The reaction C5H15N2Si* + H* → CH4 + C4H12N2Si* at a full inhibitor layer of tris(dimethylamino)(methyl)silane (bound by SiMe(NMe2)3 + H* → SiC5H15N2* + C2H7N; 1.8 per nm²) on amorphous Al2O3 surface bearing 7.2 OH groups per nm² (1.11 nm² surface unit cell) was studied in transition-state theory on r²SCAN+rVV10 (remark: this method missed its lab check on layers' densities and losses; one patch of a glass that a learned potential made; the slab has a lower form; with estimated vibrations), where its log10 of the prefactor of the forward reaction in s⁻¹ (250 °C) equals 14.0 and its log10 of the rate constant of the forward reaction in s⁻¹ (250 °C) equals -1.1.